DFT results

B3LYP-D4/C-PCM predicts that transition state 2 for aqueous-phase rupture of the Si–O bond by H₂O with HF assistance in a Si(OH)3-OSi(OH)3 cluster representing SiO2 (3 further explicit waters, etchant at 1 mol/L, associative path; at this point: Si-O breaks and 2 H transfers) has a silicon–oxygen separation along the bond to the leaving group of 1.914 angstrom and a magnitude of the imaginary vibrational frequency of 529 1/cm. B3LYP-D4/C-PCM gives the first transition state in the aqueous cleavage of the Si-O bond of Si(OSi(OH)3)2(OH)-OSi(OH)3 (a cluster model of SiO2) by HF (3 further explicit waters, etchant at 1 mol/L, associative path; at this point: Si-F forms and H transfer) a silicon–oxygen separation along the bond to the leaving group of 1.639 angstrom, a magnitude of the imaginary vibrational frequency of 182 1/cm, an internuclear distance of the nascent Si–F bond of 2.171 angstrom and an angle between the forming bond and the leaving-group bond of 83 °. B3LYP-D4/C-PCM predicts that the first intermediate in the aqueous cleavage of the Si-O bond of Si(OH)3-OSiH3 (a cluster model of SiO2) by water (helped by H2PO4⁻) (3 further explicit waters, etchant at 1 mol/L, associative path; at this point: adduct) has a silicon–oxygen separation along the bond to the leaving group of 1.721 angstrom. B3LYP-D4/C-PCM predicts that the second transition state in the aqueous cleavage of the Si-O bond of Si(OH)3-OB(OH)3⁻ (a cluster model of borosilicate glass) by HF with H3O⁺ (3 further explicit waters, etchant at 1 mol/L, its parts already together, associative path; at this point: H transfer) has a silicon–oxygen separation along the bond to the leaving group of 1.626 angstrom and a magnitude of the imaginary vibrational frequency of 436 1/cm. ωB97X-D3(BJ) gives the product complex of the gas-phase ligand exchange Cu(dmap)2 + SiH2Cl2 → Cu(dmap)Cl + SiH2ClOCH(CH2N(CH3)2)(CH3) (doublet; dmap: 1-dimethylamino-2-propoxide) a r_Si–O (bond formed during the reaction) of 1.65 angstrom and a Mayer bond order of the Si–O bond formed in the reaction of 1.06. B3LYP-D4/C-PCM predicts that the fifth transition state in the aqueous cleavage of the Si-O bond of SiF3-OSi(NH2)3 (a cluster model of silicon oxynitride) by HF (3 further explicit waters, etchant at 1 mol/L, associative path; at this point: Si-O breaks) has a silicon–oxygen separation along the bond to the leaving group of 2.512 angstrom and a magnitude of the imaginary vibrational frequency of 37 1/cm. B3LYP-D4/C-PCM gives aqueous Si((CH2)3NH2)(OH)2-OSiH3 (before the bond indicated by the dash is attacked) a silicon–oxygen separation along the bond to the leaving group of 1.643 angstrom. B3LYP-D4/C-PCM predicts that the first saddle point on the reaction path for Si–O bond breaking by water with H3PO4 assistance in the water-solvated SiO2 model cluster Si(OH)F2-OSi(OH)3 (3 further explicit waters, etchant at 1 mol/L, associative path; at this point: Si-O forms) has a silicon–oxygen separation along the bond to the leaving group of 1.616 angstrom, a magnitude of the imaginary vibrational frequency of 172 1/cm, an internuclear distance of the nascent Si–O bond of 2.231 angstrom and an angle between the forming bond and the leaving-group bond of 85 °. B3LYP-D4/C-PCM predicts that the third intermediate in the aqueous cleavage of the Si-O bond of Si(OSiH3)2(OH)-OH (a cluster model of SiO2) by HF with H3O⁺ (3 further explicit waters, etchant at 1 mol/L, its parts already together, associative path; at this point: adduct) has a silicon–oxygen separation along the bond to the leaving group of 1.713 angstrom, a length of the new Si-F bond of 1.684 angstrom and an angle between the newly bound group and the leaving group at the reaction center of 90 °. B3LYP-D4/C-PCM gives the second transition state in the aqueous cleavage of the Si-O bond of Si(OSi(OH)3)(OH)2-OSi(OH)3 (a cluster model of SiO2) by F⁻ (3 further explicit waters, etchant at 1 mol/L, associative path; at this point: Si-O breaks) a silicon–oxygen separation along the bond to the leaving group of 2.384 angstrom and a magnitude of the imaginary vibrational frequency of 119 1/cm. B3LYP-D4/C-PCM gives the second intermediate in the aqueous cleavage of the Si-O bond of SiF2-O in the ring SiF2O(SiH2O)2 (a cluster model of strained SiO2) by water (helped by H3PO4) (3 further explicit waters, etchant at 1 mol/L, associative path; at this point: adduct) a silicon–oxygen separation along the bond to the leaving group of 1.781 angstrom. B3LYP-D4/C-PCM predicts that the fourth transition state in the aqueous cleavage of the Si-O bond of SiF3-OSi(CH3)3 (a cluster model of a silylated oxide or low-k film) by water (3 further explicit waters, in pure water, associative path; at this point: Si-O breaks) has a silicon–oxygen separation along the bond to the leaving group of 2.222 angstrom and a magnitude of the imaginary vibrational frequency of 116 1/cm. B3LYP-D4/C-PCM predicts that the first transition state in the aqueous cleavage of the Si-O bond of Si(OH)3-OSi(OH)3 (a cluster model of SiO2) by water (helped by H2PO4⁻) (3 further explicit waters, etchant at 1 mol/L, associative path; at this point: Si-O forms and H transfer) has a silicon–oxygen separation along the bond to the leaving group of 1.663 angstrom, a magnitude of the imaginary vibrational frequency of 492 1/cm, an internuclear distance of the nascent Si–O bond of 1.860 angstrom and an angle between the forming bond and the leaving-group bond of 84 °. B3LYP-D4/C-PCM gives the second intermediate in the aqueous cleavage of the Si-O bond of Si(OH)3-OSn(OH)3 (a cluster model of a silicate of Sn) by HF2⁻ (3 further explicit waters, etchant at 1 mol/L, associative path; at this point: adduct) a silicon–oxygen separation along the bond to the leaving group of 1.644 angstrom, a length of the new Si-F bond of 1.721 angstrom and an angle between the newly bound group and the leaving group at the reaction center of 93 °. B3LYP-D4/C-PCM predicts that the fourth transition state in the aqueous cleavage of the Si-O bond of SiF3-OSi(OH)2F (a cluster model of SiO2) by water (3 further explicit waters, in pure water, associative path; at this point: Si-O breaks) has a silicon–oxygen separation along the bond to the leaving group of 2.171 angstrom and a magnitude of the imaginary vibrational frequency of 120 1/cm. B3LYP-D4/C-PCM gives the second transition state in the aqueous cleavage of the Si-O bond of Si(CH3)2(CH2OC(O)(C(CH3)(=CH2)))-OCH3 by acid hydrolysis with H3O⁺ (3 further explicit waters, etchant at 1 mol/L, associative path; at this point: Si-O breaks and H transfer) a silicon–oxygen separation along the bond to the leaving group of 2.520 angstrom and a magnitude of the imaginary vibrational frequency of 248 1/cm. B3LYP-D4/C-PCM predicts that the second intermediate in the aqueous cleavage of the Si-O bond of Si(OH)3-OSiF3 (a cluster model of SiO2) by water (3 further explicit waters, in pure water, associative path; at this point: adduct) has a silicon–oxygen separation along the bond to the leaving group of 1.812 angstrom. B3LYP-D4/C-PCM predicts that the transition state in the aqueous cleavage of the Si-O bond of Si(CH3)3-OH (a cluster model of a low-k organosilicate) by HF2⁻ (3 further explicit waters, etchant at 1 mol/L, direct path with no adduct; at this point: Si-F forms, Si-O breaks and H transfer) has a silicon–oxygen separation along the bond to the leaving group of 1.796 angstrom, a magnitude of the imaginary vibrational frequency of 122 1/cm, an internuclear distance of the nascent Si–F bond of 2.373 angstrom and an angle between the forming bond and the leaving-group bond of 175 °. B3LYP-D4/C-PCM predicts that the fourth intermediate in the aqueous cleavage of the Si-O bond of Si(OSiH3)2F-OSiH3 (a cluster model of SiO2) by F⁻ with NH4⁺ (3 further explicit waters, etchant at 1 mol/L, its parts already together, associative path; at this point: adduct) has a silicon–oxygen separation along the bond to the leaving group of 1.949 angstrom. B3LYP-D4/C-PCM gives the first transition state in the aqueous cleavage of the Si-O bond of Si(OH)2F-OSiH3 (a cluster model of SiO2) by acid hydrolysis with H3O⁺ (1 further explicit water, etchant at 1 mol/L, associative path; at this point: Si-O forms and H transfer) a silicon–oxygen separation along the bond to the leaving group of 1.754 angstrom, a magnitude of the imaginary vibrational frequency of 384 1/cm, an internuclear distance of the nascent Si–O bond of 2.050 angstrom and an angle between the forming bond and the leaving-group bond of 176 °. B3LYP-D4/C-PCM gives aqueous SiH-O at a corner of the cage Si4O6, whose other corners bear H (before any attack on the bond shown by the dash) a silicon–oxygen separation along the bond to the leaving group of 1.660 angstrom. B3LYP-D4/C-PCM predicts that the first transition state in the aqueous cleavage of the Si-O bond of Si(OSiH3)(OH)2-OSiH3 (a cluster model of SiO2) by HF2⁻ with NH4⁺ (3 further explicit waters, etchant at 1 mol/L, its parts already together, associative path; at this point: Si-F forms) has a silicon–oxygen separation along the bond to the leaving group of 1.632 angstrom, a magnitude of the imaginary vibrational frequency of 142 1/cm, an internuclear distance of the nascent Si–F bond of 2.291 angstrom and an angle between the forming bond and the leaving-group bond of 82 °. B3LYP-D4/C-PCM gives the third transition state in the aqueous cleavage of the Si-O bond of SiH2(OSiH3)-OSiH3 (a cluster model of hydrogen silsesquioxane) by water (3 further explicit waters, in pure water, associative path; at this point: Si-O breaks and H transfer) a silicon–oxygen separation along the bond to the leaving group of 1.933 angstrom and a magnitude of the imaginary vibrational frequency of 361 1/cm. B3LYP-D4/C-PCM predicts that the second transition state in the aqueous cleavage of the Si-O bond of Si(OH)2-O in the ring Si(OH)2O(Si(OH)2O)2 (a cluster model of strained SiO2) by F⁻ (3 further explicit waters, etchant at 1 mol/L, associative path; at this point: Si-O breaks) has a silicon–oxygen separation along the bond to the leaving group of 2.298 angstrom and a magnitude of the imaginary vibrational frequency of 194 1/cm. PBE0-D3(BJ) predicts that gaseous Si(OH) has a d_Si-O (central atom-ligand bond) of 1.650 angstrom, an intrinsic atomic orbital charge on the central Si of 0.40 e and a Bader charge of the central Si atom of 0.83 e. B3LYP-D4/C-PCM gives the fourth transition state in the aqueous cleavage of the Si-O bond of SiF3-OAs(OH)2 (a cluster model of arsenic-doped oxide) by F⁻ (3 further explicit waters, etchant at 1 mol/L, associative path; at this point: Si-O breaks) a silicon–oxygen separation along the bond to the leaving group of 2.676 angstrom and a magnitude of the imaginary vibrational frequency of 55 1/cm. B3LYP-D4/C-PCM gives the fourth transition state in the aqueous cleavage of the Si-O bond of Si(NHSiH3)2(OH)-OSiH3 (a cluster model of silicon oxynitride) by acid hydrolysis with H3O⁺ (3 further explicit waters, etchant at 1 mol/L, associative path; at this point: 2 H transfers) a silicon–oxygen separation along the bond to the leaving group of 1.836 angstrom and a magnitude of the imaginary vibrational frequency of 520 1/cm. B3LYP-D4/C-PCM gives the second intermediate in the aqueous cleavage of the Si-O bond of Si(OH)-O at a corner of the prism Si6O9, on the edge between its two triangles, whose other corners bear H (a cluster model of SiO2) by acid hydrolysis with H3O⁺ (3 further explicit waters, etchant at 1 mol/L, associative path; at this point: adduct) a silicon–oxygen separation along the bond to the leaving group of 1.916 angstrom. B3LYP-D4/C-PCM gives the intermediate in the aqueous cleavage of the Si-O bond of SiH(OH)2-OSiH3 (a cluster model of hydrogen silsesquioxane) by acid hydrolysis with H3O⁺ (3 further explicit waters, etchant at 1 mol/L, associative path; at this point: adduct) a silicon–oxygen separation along the bond to the leaving group of 1.910 angstrom. B3LYP-D4/C-PCM predicts that the first intermediate in the aqueous cleavage of the Si-O bond of Si(OSiH3)3-OSiH3 (a cluster model of SiO2) by water (3 further explicit waters, in pure water, associative path; at this point: adduct) has a silicon–oxygen separation along the bond to the leaving group of 1.725 angstrom. ωB97X-D3(BJ) predicts that the gas-phase reaction SiCl3(CH2CH2CH3) + SiF(OH)(OSiH3)2 → SiCl2(CH2CH2CH3)(OSiF(OSiH3)2) + HCl (second reactant: a molecular model of a silanol beside a fluoride; surface modeled: silica) has a distance between the newly bonded Si and O atoms in the first product of 1.62 angstrom, a Mayer bond order of the first product's new silicon–oxygen bond of 1.20, a Si Hirshfeld charge (reaction site, first product) of 0.44 e, a length of the new hydrogen–chlorine bond in the second reaction product of 1.28 angstrom and a Mayer bond index for the H-Cl bond formed in the second product of 0.99. ωB97X-D3(BJ) gives the transition state of the gas-phase ligand exchange Rh(acac)(cod) + SiH2Cl2 → Rh(cod)Cl + SiH2ClOC(CH3)(CHC(CH3)(O)) (singlet path; acac: acetylacetonate, cod: 1,5-cyclooctadiene) a distance between the Si and O atoms of the bond being made of 1.79 angstrom and a MBO(Si···O) for the bond being formed of 0.70.